First-principles data

## 4H-silicon carbide, N interstitial, 4H polytype, charge 0, spin 1/2, about Cs symmetry, nucleus: C with 4 Si at 1.84 to 1.89 Å, 3.83 Å from the atom with the most spin
hybrid DFT (HSE06) results
A(¹³C) principal value (smallest in magnitude): 10.9 MHz
intermediate-magnitude principal value of the ¹³C hyperfine tensor: 11.0 MHz
largest-magnitude principal component of the carbon-13 HFC tensor: 16.1 MHz
core-polarization contribution to the ¹³C isotropic hyperfine coupling constant: -1.36 MHz